Computed values

crystal & symmetry & system & functional & remark & result \\
\hline
graphite (C) & P63/mmc & sheet, 1 layer & DFT (LDA) & - & lowest zone-centre optic mode frequency (negative when imaginary) 895.2 cm⁻¹ \\
Cu2WS2Se2 & Cmm2 & - & PBE+D3(BJ) & - & lowest zone-centre optic mode frequency (negative when imaginary) 80.41 cm⁻¹ \\
scandium indium nitride (Sc4InN5) & C2/m & - & DFT (PBEsol) & - & lowest zone-centre optic mode frequency (negative when imaginary) 128.3 cm⁻¹ \\
ZrTiNbN3 & Imm2 & - & SevenNet-0 (machine-learned potential) & - & lowest zone-centre optic mode frequency (negative when imaginary) 65.65 cm⁻¹ \\
vanadium chromium selenide (VCrSe2) & P-3m1 & - & SevenNet-0 (machine-learned potential) & not the ground state & lowest zone-centre optic mode frequency (negative when imaginary) 132.5 cm⁻¹ \\
Sb4S3Te3 & Cm & - & DFT (PBEsol) & - & lowest zone-centre optic mode frequency (negative when imaginary) 24.64 cm⁻¹ \\
Sc4AlN5 & I4/mmm & - & SevenNet-0 (machine-learned potential) & - & lowest zone-centre optic mode frequency (negative when imaginary) -151.2 cm⁻¹ \\
SnGe2SeTe2 & Cm & - & DFT (PBEsol) & - & lowest zone-centre optic mode frequency (negative when imaginary) 45.64 cm⁻¹ \\
In2CTe & R3m & - & PET-OMat-S (machine-learned potential) & - & lowest zone-centre optic mode frequency (negative when imaginary) 53.49 cm⁻¹ \\
Sn3SSe5 & Cm & - & PET-OMAD-S+D3(BJ) (machine-learned potential) & - & lowest zone-centre optic mode frequency (negative when imaginary) 56.58 cm⁻¹ \\
ZrVSe4 & Pc & - & MACE-MPA-0 (machine-learned potential) & - & lowest zone-centre optic mode frequency (negative when imaginary) 51.88 cm⁻¹ \\
tantalum tungsten carbide (Ta4WC5) & I4/m & - & PET-OMAD-S (machine-learned potential) & - & lowest zone-centre optic mode frequency (negative when imaginary) -62.96 cm⁻¹ \\
indium gallium selenide (In5GaSe6) & Cm & - & PET-OMAD-S+D3(BJ) (machine-learned potential) & - & lowest zone-centre optic mode frequency (negative when imaginary) 39.15 cm⁻¹ \\
BP & P63/mmc & sheet, 1 layer & rev-vdW-DF2 & - & lowest zone-centre optic mode frequency (negative when imaginary) 290.6 cm⁻¹ \\
cadmium zinc telluride (Cd4ZnTe5) & R3m & - & PET-OMAD-S (machine-learned potential) & - & lowest zone-centre optic mode frequency (negative when imaginary) 22.04 cm⁻¹ \\
intermetallic Ni3In2Bi2 & C2/m & - & PET-OMat-S (machine-learned potential) & - & lowest zone-centre optic mode frequency (negative when imaginary) 72.82 cm⁻¹ \\
lead tin oxide (PbSn3O8) & Cmmm & - & DFT (PBEsol) & - & lowest zone-centre optic mode frequency (negative when imaginary) 72.57 cm⁻¹ \\
hafnium zirconium nitride (HfZr5N6) & C2/m & - & PET-OMAD-S (machine-learned potential) & - & lowest zone-centre optic mode frequency (negative when imaginary) 134.7 cm⁻¹ \\
Pt3Au2Ag & Amm2 & - & EAM (force field) & - & lowest zone-centre optic mode frequency (negative when imaginary) 52.95 cm⁻¹ \\
Al2NP & R-3m & - & DFT (PBE) & - & lowest zone-centre optic mode frequency (negative when imaginary) 178.8 cm⁻¹ \\
WGeSi & Cmmm & - & PET-MAD-S 1.6 (machine-learned potential) & - & lowest zone-centre optic mode frequency (negative when imaginary) 142.8 cm⁻¹ \\
tungsten molybdenum nitride (WMoN2) & P3m1 & - & DFT (LDA) & - & lowest zone-centre optic mode frequency (negative when imaginary) 91.43 cm⁻¹ \\
Mg2CdZnO4 & Amm2 & - & DFT (PBE) & - & lowest zone-centre optic mode frequency (negative when imaginary) 53.98 cm⁻¹; average ε∞ 3.825; polarization-averaged long-wavelength refractive index 1.956 \\
TaNbAl6 & C2/m & - & PET-OMat-S (machine-learned potential) & - & lowest zone-centre optic mode frequency (negative when imaginary) 133.8 cm⁻¹ \\
Sn3ZnO4 & Pmm2 & - & SevenNet-l3i5+D3(BJ) (machine-learned potential) & - & lowest zone-centre optic mode frequency (negative when imaginary) 66.83 cm⁻¹ \\
nickel gallium antimonide (Ni3Ga2Sb2) & C2/m & - & MACE-MPA-0 (machine-learned potential) & - & lowest zone-centre optic mode frequency (negative when imaginary) 71.50 cm⁻¹ \\
intermetallic NiCuAl & Imm2 & - & DFT (PBE) & - & lowest zone-centre optic mode frequency (negative when imaginary) 171.7 cm⁻¹ \\
hafnium tungsten nitride (HfWN2) & P-6m2 & - & DFT (PBEsol) & - & lowest zone-centre optic mode frequency (negative when imaginary) 130.4 cm⁻¹ \\
TaRuNiAl & P4mm & - & DFT (PBEsol) & - & lowest zone-centre optic mode frequency (negative when imaginary) 134.8 cm⁻¹ \\
indium gallium sulfide (InGaS3) & R32 & - & SevenNet-l3i5+D3(BJ) (machine-learned potential) & - & lowest zone-centre optic mode frequency (negative when imaginary) 46.57 cm⁻¹ \\
iridium cobalt silicide (IrCoSi2) & P2_1 & - & SevenNet-l3i5 (machine-learned potential) & - & lowest zone-centre optic mode frequency (negative when imaginary) 62.58 cm⁻¹ \\
MoSeTe & R3m & - & SevenNet-0+D3(BJ) (machine-learned potential) & - & lowest zone-centre optic mode frequency (negative when imaginary) 95.68 cm⁻¹ \\